Simulation summary

La3O3(PO4) (C2/m)
functional: DFT-r2SCAN
oxygen 2p occupation number per atom: 4.8
barycentre of the filled part of the O 2p band referenced to the valence band edge Ev: -1.83 eV

Sc2Ga3 (Fdd2)
functional: DFT-r2SCAN
real part of the dielectric constant at a wavelength of 633 nm: -3.1
imaginary relative permittivity (2nk) at 633 nm: 20

Sn2AuNi (Pmmn, no. 59)
functional: DFT-r2SCAN
absorption cross section per unit volume of a small sphere in water from 400 to 700 nm: 16 μm²/μm³
absorption cross section per unit volume of a small sphere in water from 700 to 1350 nm: 3.5 μm²/μm³

BaSb2S4 (P21/c)
functional: r²SCAN with spin–orbit coupling
VB spin splitting: 0.00 meV
valence-band spin-splitting coefficient α: 0.00 eV Å
spin splitting of the conduction band: 0.00 meV
conduction band spin splitting parameter αc: 0.00 eV Å

Li3Bi2ScS6 (C2/m)
functional: DFT-r2SCAN
energy separation between the two highest valence bands: 0.78 eV

Ga3Ni2Dy (P6/mmm, no. 191)
functional: DFT-r2SCAN
dNN(Ni–Ga): 2.46 Å
dNN(Dy–Ni): 2.82 Å

Ga6Er (P4/nbm, no. 125)
functional: DFT-r2SCAN
⟨V_Bader⟩(Er): 17.2 Å^3
⟨V_Bader⟩(Ga): 18.8 Å^3

KAgUS3 (P21/m)
functional: r²SCAN+rVV10
dNN(Ag–S): 2.51 Å
dNN(U–S): 2.66 Å
dNN(K–S): 3.25 Å

PuY2Tl3S6 (C2/m, no. 12)
functional: r²SCAN+rVV10
calculated lowest direct bandgap: 0.97 eV
calculated Eg (with SOC): 0.80 eV

AlZnFe7Zr3 (R3m, no. 160)
functional: DFT-r2SCAN
4d-projected local density of states at the Fermi level per eV per zirconium atom: 0.50
3d-projected local density of states at the Fermi level per eV per iron atom: 0.37
3d-projected local density of states at the Fermi level per eV per zinc atom: 0.027
3p-projected local density of states at the Fermi level per eV per aluminum atom: 0.32

LiCeB3H12Cl (I-43m, no. 217)
functional: DFT-r2SCAN
net magnetic moment μ: 0.1 Bohr magnetons per atom

BiY2O2 (I4/mmm, no. 139)
functional: DFT-r2SCAN
average partial charge on yttrium by Bader partitioning: 2.08 e
average partial charge on bismuth by Bader partitioning: -1.28 e
average partial charge on oxygen by Bader partitioning: -1.44 e

Ni2ZrMg (Fm-3m, no. 225)
functional: DFT-r2SCAN
dNN(Mg–Ni): 2.69 Å
dNN(Zr–Ni): 2.69 Å

GaCaAs (Cmcm, no. 63)
functional: DFT-r2SCAN
real part of the dielectric constant at a wavelength of 633 nm: 15
imaginary relative permittivity (2nk) at 633 nm: 5.4

Ag4MgO6 (R-3m)
functional: DFT-r2SCAN
energy separation between the two highest valence bands: 0.00 eV

Ni4Mg3As4 (Immm, no. 71)
functional: DFT-r2SCAN
dNN(Ni–As): 2.36 Å
dNN(Mg–As): 2.76 Å

AlTaZr2 (Pmmm, no. 47)
functional: DFT-r2SCAN
E_f: -0.2 eV/atom

AuCa2Ge (P21/m, no. 11)
functional: DFT-r2SCAN
dNN(Au–Ge): 2.70 Å
dNN(Ca–Au): 3.05 Å
dNN(Ca–Ge): 3.06 Å

CoZr3 (Cmcm, no. 63)
functional: DFT-r2SCAN
elastic modulus c11: 176 GPa
elastic modulus c12: 68.3 GPa
elastic modulus c13: 79.0 GPa
elastic modulus c22: 144 GPa
elastic modulus c23: 77.5 GPa
elastic modulus c33: 135 GPa

GaAu2La5 (I4/mcm, no. 140)
functional: DFT-r2SCAN
spin contribution to the total magnetic moment with SOC: 0.96 μB per formula unit

YSc2Te4 (Cmcm)
functional: r²SCAN+rVV10
tellurium 5p band centre (filled states only, Fermi level at zero): -3.90 eV

InAu3Pd2 (Fddd, no. 70)
functional: DFT-r2SCAN
spectral reflectance R(λ) at 450 nm: 46 %
spectral reflectance R(λ) at 550 nm: 54 %
spectral reflectance R(λ) at 633 nm: 61 %
spectral reflectance R(λ) at 650 nm: 62 %

C3H5N3O8 (Cmc21, no. 36)
functional: r²SCAN+rVV10
energy above hull (E_hull): 747 meV atom⁻¹
E_coh: 4.08 eV/atom
ρ: 1.90 g/cm3

CuInP2Se6 (P-31c)
functional: r²SCAN+rVV10
n-type DOS effective mass: 0.20 m0
CB effective density of states at room temperature: 2.3e+18 cm⁻³
CB1–CB2 separation: 0.59 eV
hole mass: 2.6 m0
hole density-of-states effective mass: 7.4 m0
effective density of states in the valence band at room temperature: 5.1e+20 cm⁻³

La5Si3 (P63/mcm, no. 193)
functional: DFT-r2SCAN
lanthanum 5d occupation number per atom: 2.1
lanthanum 5d band centre (filled states only, Fermi level at zero): -1.67 eV
lanthanum 4f occupation number per atom: 0.1
lanthanum 4f band centre (filled states only, Fermi level at zero): -1.18 eV
silicon 3p occupation number per atom: 3.0
silicon 3p band centre (filled states only, Fermi level at zero): -1.59 eV

Ga2HgLi8 (R-3m, no. 166)
functional: DFT-r2SCAN
calculated Eg (with SOC): 0.00 eV

Ti4CAs2 (Pbam, no. 55)
functional: DFT-r2SCAN
bulk modulus: 133 GPa

Y3RuAl3Sn2 (P-62m)
functional: DFT-r2SCAN
imaginary dielectric function ε2 (interband only) at 0.5 eV: 23
imaginary dielectric function ε2 (interband only) at 0.75 eV: 24
imaginary dielectric function ε2 (interband only) at 1 eV: 26
imaginary dielectric function ε2 (interband only) at 1.25 eV: 20
imaginary dielectric function ε2 (interband only) at 1.5 eV: 20
imaginary dielectric function ε2 (interband only) at 2 eV: 17

Yb2CoRuO6 (P-1), 99Ru Mössbauer spectrum
functional: DFT-r2SCAN
Ru isomer shift δ (vs. Ru metal): -0.12 mm/s

AuPd3Ba2Sb4 (P-4m2, no. 115)
functional: r²SCAN+rVV10
dNN(Pd–Sb): 2.69 Å
dNN(Au–Sb): 2.77 Å
dNN(Ba–Pd): 3.56 Å

Sc4Sb2TeSe (P2/m, no. 10)
functional: DFT-r2SCAN
elastic modulus c46: 18.3 GPa

C17H16Cl2FePdS2 (P-1)
functional: r²SCAN+rVV10
E_f: 0.0 eV/atom